First-principles data

Calculations on the band of the rock of CH3 bonded to Si (2 modes per cell) at the reacting site after the step O-H* + SiMe2(NMe2)2 → O-SiMe(NMe2)2* + CH4 on SiO₂(101) (α-cristobalite, 4.9 single silanols/nm²) (A_cell = 1.6 nm²) with PBEsol (remark: not checked against measurements; the product may have lower forms; rough, from few k-points) yield an in-plane IR intensity per cell (x + y) of 190 km/mol.
Calculations on a freestanding 0.85-nm-thick (110)-oriented thin film of OsAl [Pm3̄m, No. 221] (4 atomic layers thick, [11̄0] transport direction, T = 300 K) with r2SCAN (remark: not checked against measurements) yield a ballistic conductance per unit width for a Fermi level shift of -0.2 eV of 11.0 G₀/nm, a ballistic conductance per unit width for a Fermi level shift of -0.1 eV of 11.1 G₀/nm, a ballistic conductance per unit width for a Fermi level shift of +0.1 eV of 10.6 G₀/nm and a ballistic conductance per unit width for a Fermi level shift of +0.2 eV of 9.89 G₀/nm.
Calculations on an O atom (in C5O5W; bonded to C; O-C 1.14 Å) of reacted W(CO)6 (split into C5O5W (on Pd) and CO (on Pd)) on pristine Pd(111) (adsorbate coverage of 0.95 per nm²) with RPBE ΔSCF on r²SCAN+rVV10 geometries (remark: its lab check passed, but had no case like this; other products may be lower; a charge-transfer final state, so the main line may lie higher) yield an O 1s core-level binding energy relative to EF (calibrated against one experimental peak) of 532.37 eV.
Calculations on Mg on Ru's site in amorphous Ru72B28 (mean over sites) with PBEsol on r²SCAN geometries (remark: not checked against measurements; a learned potential made the glass; only 1 site gave a value; sites were chosen for an easy hop of the host's atom) yield an Em (hop into adjacent Ru vacancy) of 0.24 eV.
Calculations on the dissociation of adsorbed SiH₃N(CH₃)₂ into adsorbed SiH₂N(CH₃)₂ and H on the O-covered, Si-terminated Mo₃Si(110) surface (16.3 O nm⁻²) (lateral cell area: 1.35 nm²) with harmonic transition-state theory on r²SCAN+rVV10//rev-vdW-DF2 (remark: the same calculation in rev-vdW-DF2 missed its lab check on clean surfaces' barriers; the surface itself rearranges; the layer rearranges into a lower form than its reference; it may split as it lands; counts from the reactant's rearranged layer; the top may be too high, as its layer is in a higher form than the reactant's; the search may have missed a lower arrangement of the layer; may include a further rebuilding of the surface; may be too fast, as any rise to the separated fragments isn't counted) yield a base-10 logarithm of the forward reaction rate constant in s⁻¹ at 200 °C of -0.5, a base-10 logarithm of the forward reaction rate constant in s⁻¹ at 300 °C of 1.9 and a base-10 logarithm of the forward reaction rate constant in s⁻¹ at 400 °C of 3.6.
Calculations on Li on Ga's site next to S on O's site in beta-Ga2O3 [C2/m] (charge -1, spin 1/2, on the Ga site with 4 O at a mean 1.84 Å and the O site with 3 Ga at a mean 1.91 Å, about Cs symmetry, nucleus: Ga with 4 O at 1.79 to 1.88 Å, 3.36 Å from the atom with the most spin, mean of 2 alike) with HSE06 (remark: this charge is never the stable one; the isotropic part lacks core polarization) yield a Fermi contact term for ⁶⁹Ga of -9.65 MHz and a b(⁶⁹Ga) (axial hf term, A∥ = a + 2b) of 0.30 MHz.
With BEEF-vdW on rev-vdW-DF2 geometries, we obtain for an ordered monolayer of the phosphonic acid C12H27O3P (R-PO(OH)2 → RPO3H* + ½ H2, R = dodecyl) on bare CoSi2(111), ending in a Si-Co-Si trilayer (2-molecule cell, 4.1 molecules/nm²) (remark: not checked against measurements) a work function Φ of the uncoated substrate of 5.37 eV.
Calculations on a substitutional magnesium dopant in diamond (C) (neutral defect with 2 unpaired electrons, concentration 1 × 10²⁰ cm⁻³) with PBEsol (partly with r²SCAN force constants) + T-matrix and Boltzmann transport (remark: the same calculation in r2SCAN missed its lab check; leaves out scattering by the defect's spin or reorientation; rough, as its spin state depends on the k-points; sensitive to a small gap between the defect's levels) yield a κ_lat at room temperature with the defects modeled as pure mass disorder of 1230 W/mK and a lattice thermal conductivity at room temperature with defect scattering from force-constant changes only of 292 W/mK.
With ωB97M-V//ωB97X-D3(BJ), we obtain for the gas-phase dissociation BMe2(NC4H8)⁺ → BMe(NC4H8)⁺ + CH3 (ligand: pyrrolidino) (remark: not checked against measurements) a dissociation energy at 0 K of 1.67 eV.
Calculations on an oxygen divacancy in InGaZnO₄ [P2/m, No. 10] (Ga and Zn ordered in rows, charge +1, spin 1/2, on the O site with 3 In and 1 Zn at a mean 2.12 Å and the O site with 3 In and 1 Zn at a mean 2.12 Å, about C2h symmetry, nucleus: Ga with 5 O at 1.88 to 2.15 Å, 3.62 Å from the atom with the most spin, mean of 4 alike) with r²SCAN on HSE06 geometries (remark: this charge is never the stable one) yield a ⁶⁹Ga quadrupolar coupling constant CQ of 7.94 MHz and a Voronoi spin population of the atom of 0.002 electrons.
Calculations on ZrCp2Cl adsorbed on Si-terminated ZrSi2(021) (axes c < a < b) with rev-vdW-DF2 yield a q_Bader(ads) of 0.20 e, a ΔΦ upon adsorption (1 adsorbate per 1.53 nm²) of -1.05 eV and a maximum harmonic vibrational wavenumber of the adsorbate of 3156 cm⁻¹.
Calculations on SnCl₄ + H₂O₂ → Sn(OOH)Cl₃ + HCl (gas-phase protonolysis) with ωB97X-D3(BJ) yield a new Sn–O bond length in the first product of 1.96 Å, a Mayer bond order of the first product's new tin–oxygen bond of 0.97, a partial atomic charge (Hirshfeld) on Sn in product 1 of 0.61 e, a newly formed H–Cl bond distance in product 2 of 1.28 Å and a second-product Mayer bond order for the newly created H–Cl bond of 0.99.
With r²SCAN+rVV10, we obtain for a freestanding (001)-oriented monoclinic Hf₀.₅Zr₀.₅O₂ (P21/c) thin film with a thickness of 6 cation layers (Hf and Zr in alternate planes, 2×1 cell, bare, doped with 1 Si for Hf per 53 Å² cell, dopants in the outermost cation layer at the face with the lower vacuum level before doping) (remark: not checked against measurements; includes a lasting rearrangement of the host; the k-mesh can miss a band edge) an ionisation potential at the surface with the higher vacuum level before doping of 7.46 eV, a vacuum level minus VBM at the face whose vacuum level was lower before doping of 7.77 eV, an electron affinity at the face with the higher vacuum level before doping of 3.71 eV, an EA, face with the lower undoped vacuum level of 4.02 eV and a computed band gap (counting any surface states) of 3.75 eV.
With r2SCAN, we obtain for an O atom (bonded to 4 In; 3.20 Å from the defect) at interstitial H (charge +1; as a hydroxyl; nearest metals Ga at 2.5 Å, In at 2.6 Å, In at 2.6 Å, In at 2.9 Å and In at 3.1 Å) in In-Ga-Zn oxide (amorphous, 5:1:3 metal atomic ratio) (remark: such values missed their lab check; a learned potential made the glass) a ¹⁷O quadrupolar coupling constant C_Q of -1.71 MHz and a η (EFG) of 0.12.
Calculations on the Ta-O pair (Ta on Nb's site and interstitial O) in Nb [Im-3m] (108-site supercell) with r2SCAN yield a Ta–O interatomic distance (most energetically favourable geometry identified) of 5.07 Å.
With rev-vdW-DF2, we obtain for the reaction RhF6(g) + 3 Zn(C2H5)2(g) → Rh(s) + 3 ZnF2(g) + 3 C2H4(g) + 3 C2H6(g) (remark: this method missed its lab check, putting depositions too far uphill) a reaction energy (electronic) of -8.06 eV, a Gibbs reaction energy at 200 °C, all gases at 1 bar each of -11.40 eV, a Gibbs reaction energy at 300 °C, all gases at 1 bar each of -12.05 eV and a Gibbs reaction energy at 400 °C, all gases at 1 bar each of -12.69 eV.
With HSE06+D3(BJ), we obtain for a Se vacancy with added 2 H near the interface of amorphous Al2O3 on monolayer WSe2 (located in the single layer of WSe₂, 1.6 Å off interface #1) (remark: one site in one model) a net magnetic moment (spin only) in charge state -1 of 1 μ_B and a largest Hirshfeld atomic magnetic moment, on W, in charge state -1 of 0.51 μ_B.
With LAK on r²SCAN geometries, we obtain for an O atom (bonded to 1 In and 3 Zn; 3.72 Å from the defect) at interstitial H (charge +1; as a hydroxyl; nearest metals In at 2.4 Å, Zn at 2.4 Å, Zn at 2.5 Å, Zn at 2.6 Å and Zn at 2.7 Å) in amorphous In-Ga-Zn oxide (In:Ga:Zn = 2:1:3) (remark: such values missed their lab check; a learned potential made the glass) a ¹⁷O quadrupolar coupling constant C_Q of 1.26 MHz.
With LDA, we obtain for P42/nmc-phase Hf₀.₅Zr₀.₅O₂ whose cation sites are 18.8% Tm and whose O sites are 4.69% vacant, the vacancies compensating the dopant (zero stress, one Hf₁₃Zr₁₃Tm₆O₆₁ special quasirandom structure (SQS)) (remark: the same calculation in r2SCAN+rVV10 missed its lab check; the polar phase is strongly distorted; nearer to cubic than to tetragonal) a relative energy (polar Pca2_1 phase = 0) of -64.2 meV per formula unit.
Calculations on initially bare rutile SnO2(110), after replacing 1.6 O per nm² by 2 Br each (1.29 nm² cell) with r²SCAN+rVV10 (remark: sensitive to the slab's thickness) yield an E_VBM − E_vac for the upper half of the slab of -7.28 eV and a local LUMO energy in the slab's upper half (vacuum level as zero) of -5.85 eV.
Calculations on perovskite KNbO3 ((110) film at 0% biaxial strain, space group R3m) with LDA (remark: not checked against measurements; one mode may be slightly unstable) yield a strain energy with respect to the stress-free structure of -0.8 meV per formula unit and a mean in-plane stress σ∥ (tension positive) of 0.1 GPa.
With r²SCAN with a full core hole, we obtain for the O atom (of those within 4 Å) whose 1s level changes most at an O vacancy (charge +2) in In-Ga-Zn oxide (amorphous, 1:2:1 metal atomic ratio) (remark: such values missed their lab check; a learned potential made the glass; some sites aren't minima in HSE06; some sites include a lasting rearrangement of the glass) an arithmetic mean of the oxygen K-edge onsets of 34 sites (defined at 0.25 Mb, 1 eV spectral broadening, energy axis calibrated with the measured ZnO peak) of 532.09 eV, a minimum O K-edge absorption onset over 34 sites (cross-section threshold 0.25 Mb, 1 eV broadening, calibrated to the measured ZnO peak) of 530.47 eV, a highest site-resolved O K-edge NEXAFS onset (34 sites, threshold of 0.25 Mb, spectra broadened by 1 eV and calibrated to the experimental peak of ZnO) of 533.23 eV, an O K-edge onset std. dev. (1σ, 34 sites) of 0.52 eV, a photon energy at which the O K-edge cross-section first reaches 0.25 Mb, averaged over the 6 sites bonded to 2 Ga and 1 Zn (1 eV broadening, calibrated to the measured ZnO peak) of 532.46 eV and a photon energy at which the O K-edge cross-section first reaches 0.25 Mb, averaged over the 3 sites bonded to 2 Ga and 2 Zn (1 eV broadening, calibrated to the measured ZnO peak) of 532.45 eV.
With TASK on r²SCAN+rVV10 geometries, we obtain for an MFM capacitor of wurtzite-structure Al₀.₆₇Sc₀.₃₃N (0001) on Pt(111) and under Au(111), with the electrodes shorted (8 cation planes thick, ordered alloy with zigzag chains of the rarer cation, fcc Pt and fcc Au strained to fit the film, abrupt single-domain model, polarized toward the top interface) (remark: not checked against measurements) an out-of-plane electric field in the film (negative when opposite to the polarization) of -2.3 MV/cm.
Calculations on an ordered monolayer of the thiol C6H5F9S (R-SH → RS* + ½ H2, R = 1H,1H,2H,2H-perfluorohexyl) on pristine Al(111) (1-molecule cell, 2.42 molecules/nm²) with BEEF-vdW on rev-vdW-DF2 geometries (remark: not checked against measurements; a thicker slab binds a little more weakly) yield a grafting energy per molecule from the vapour onto the ungrafted surface (favourable when negative) of -1.44 eV.